Calculated properties

Calculations on the (111) face of L12 SnPt$_{3}$ (Pm$\bar{3}$m) (6.9 Å film) with WC yield a DOS near E$_{F}$ (about ±0.2 eV) of 0.916 states/eV per atom.
With r2SCAN meta-GGA, we obtain for the (100) face of CoIr$_{3}$ (I4/mmm) (7.5 Å film) a total magnetic moment per atom of 0.76 μB/atom.
Calculations on substitutional I on the Br site (next to 2 Th) in a sheet of ThSrBr$_{6}$ (1 in 24) with N12 (remark: doubtful) yield an EA of 4.20 eV.
Calculations on Al$_{3}$Ag$_{4}$MgCa$_{2}$ (P$\bar{4}$m2) with r²SCAN+rVV10 yield a DOS near E$_{F}$ (about ±0.4 eV) of 0.479 states/eV per atom.